Simulation summary

orthorhombic Ba5Sb4 in Cmce, #64, hole-type charge carriers | HSE06 + spin-orbit coupling | thermopower at 300 K for a doping level of 1e+18 cm⁻³: 469 uV/K | thermopower at 300 K for a doping level of 1e+19 cm⁻³: 276 uV/K | thermopower at 300 K for a doping level of 1e+20 cm⁻³: 112 uV/K | thermopower at 300 K for a doping level of 1e+21 cm⁻³: 1 uV/K
CdInSbTe in R3m, holes | r2SCAN + spin-orbit coupling (remark: The undoped crystal's own electrons and holes change the coefficient by 10 μV/K or more up to 10¹⁸ per cm³ at 600 K and up to 10¹⁹ at 900 K, and the second set's often at heavier doping and lower temperature too. Those values, of which some even have their sign reversed, hang on the gap, and on giving electrons and holes the same relaxation time. r2SCAN usually makes a gap too narrow. HSE06 gives these bands a gap of 0.55 eV) | thermopower at 300 K for a doping level of 1e+18 cm⁻³: 333 uV/K | thermopower at 300 K for a doping level of 1e+19 cm⁻³: 175 uV/K | thermopower at 300 K for a doping level of 1e+20 cm⁻³: 82 uV/K | thermopower at 300 K for a doping level of 1e+21 cm⁻³: 24 uV/K
beta-PrZnPO in R-3m, #166, hole-type charge carriers | HSE | thermopower at 300 K for a doping level of 1e+18 cm⁻³: 524 uV/K | thermopower at 300 K for a doping level of 1e+19 cm⁻³: 327 uV/K | thermopower at 300 K for a doping level of 1e+20 cm⁻³: 142 uV/K | thermopower at 300 K for a doping level of 1e+21 cm⁻³: 22 uV/K
cubic Y3GaC in Pm-3m, #221, hole-type charge carriers | r2SCAN + spin-orbit coupling (remark: The undoped crystal's own electrons and holes change the coefficient by 10 μV/K or more up to 10²⁰ per cm³ at 300 K, up to 10²⁰ at 600 K and up to 10²¹ at 900 K, and the second set's often at heavier doping and lower temperature too. Those values, of which some even have their sign reversed, hang on the overlap, and on giving electrons and holes the same relaxation time. r2SCAN can close a real gap. HSE06 gives these bands no gap) | thermopower at 300 K for a doping level of 1e+18 cm⁻³: -34 uV/K | thermopower at 300 K for a doping level of 1e+19 cm⁻³: -30 uV/K | thermopower at 300 K for a doping level of 1e+20 cm⁻³: 18 uV/K | thermopower at 300 K for a doping level of 1e+21 cm⁻³: 57 uV/K
tetragonal MgIn2GeN4 in I-42m, #121, hole-type charge carriers | r2SCAN + spin-orbit coupling (remark: The undoped crystal's own electrons and holes change the coefficient by 10 μV/K or more up to 10¹⁸ per cm³ at 900 K, and the second set's often at heavier doping and lower temperature too. Those values hang on the gap, and on giving electrons and holes the same relaxation time. r2SCAN usually makes a gap too narrow. HSE06 gives these bands a gap of 1.94 eV) | thermopower at 300 K for a doping level of 1e+18 cm⁻³: 595 uV/K | thermopower at 300 K for a doping level of 1e+19 cm⁻³: 398 uV/K | thermopower at 300 K for a doping level of 1e+20 cm⁻³: 212 uV/K | thermopower at 300 K for a doping level of 1e+21 cm⁻³: 102 uV/K
orthorhombic Ca5Ga2Sb6 in Pbam, #55, hole-type charge carriers | r2SCAN + spin-orbit coupling (remark: The undoped crystal's own electrons and holes change the coefficient by 10 μV/K or more up to 10¹⁹ per cm³ at 300 K, up to 10²⁰ at 600 K and up to 10²⁰ at 900 K, and the second set's often at heavier doping and lower temperature too. Those values, of which some even have their sign reversed, hang on the gap, and on giving electrons and holes the same relaxation time. r2SCAN usually makes a gap too narrow. HSE06 gives these bands a gap of 0.30 eV) | thermopower at 300 K for a doping level of 1e+18 cm⁻³: 2 uV/K | thermopower at 300 K for a doping level of 1e+19 cm⁻³: 212 uV/K | thermopower at 300 K for a doping level of 1e+20 cm⁻³: 130 uV/K | thermopower at 300 K for a doping level of 1e+21 cm⁻³: 7 uV/K
hexagonal BaCdGe in P6_3/mmc, #194, electron transport | r2SCAN + spin-orbit coupling (remark: The undoped crystal's own electrons and holes change the coefficient by 10 μV/K or more up to 10²⁰ per cm³ at 300 K, up to 10²¹ at 600 K and up to 10²¹ at 900 K, and the second set's often at heavier doping and lower temperature too. Those values hang on the overlap, and on giving electrons and holes the same relaxation time. r2SCAN can close a real gap. HSE06 gives these bands no gap) | thermopower at 300 K for a doping level of 1e+18 cm⁻³: -8 uV/K | thermopower at 300 K for a doping level of 1e+19 cm⁻³: -9 uV/K | thermopower at 300 K for a doping level of 1e+20 cm⁻³: -17 uV/K | thermopower at 300 K for a doping level of 1e+21 cm⁻³: -40 uV/K
CdAlBiTe in R3m, holes | r2SCAN + spin-orbit coupling (remark: The undoped crystal's own electrons and holes change the coefficient by 10 μV/K or more up to 10¹⁸ per cm³ at 300 K, up to 10¹⁹ at 600 K and up to 10¹⁹ at 900 K, and the second set's often at heavier doping and lower temperature too. Those values, of which some even have their sign reversed, hang on the gap, and on giving electrons and holes the same relaxation time. r2SCAN can close a real gap. HSE06 gives these bands a gap of 0.08 eV) | thermopower at 300 K for a doping level of 1e+18 cm⁻³: 140 uV/K | thermopower at 300 K for a doping level of 1e+19 cm⁻³: 100 uV/K | thermopower at 300 K for a doping level of 1e+20 cm⁻³: 60 uV/K